Calculated properties

crystal, case, functional, remark, forward energy barrier [eV], reverse reaction barrier [eV], "reaction energy, ΔE [eV]"
SiO2 on (110) silicon, "Si dangling bond (backed by three Si, a centre of the Pb family) near the interface, 0.9 Å into the Si from interface 1, total charge 0, reaction: Si• + HF → Si-F + H", DFT-HSE06, "one path at one site in one model; the released atom ends up bonded, not free; not checked against measurements", 1.06, 1.19, -0.13
regular Si-O bond near the interface of nitrided SiO2 on 4H-SiC(11-20), "0.7 Å into the amorphous SiO2 from interface 1, total charge 0, reaction: Si-O + H2O → Si-OH + H-O", DFT-HSE06, one path at one site in one model; may include a change elsewhere in the stack; not checked against measurements, 1.28, 0.28, 1.00
"Si₂O≡Si• defect at the SiO2/Si0.75Ge0.25(001) interface, Si0.75Ge0.25 pseudomorphic to Si", "0.7 Å into the Si0.75Ge0.25 from interface 2, total charge 0, reaction: Si• + H2O → Si-OH + H", DFT-r2SCAN, "one path at one site in one model; the released atom ends up bonded, not free; not checked against measurements", 0.08, 1.18, -1.10
a-SiO2/a-InGaZnO4 interface with a nearby oxygen vacancy, "1.3 Å into the amorphous InGaZnO4 from interface 1, total charge 0, reaction: the O vacancy + H2 → 2 H on its cations", DFT-HSE06, one path at one site in one model; not checked against measurements, 0.71, 0.92, -0.21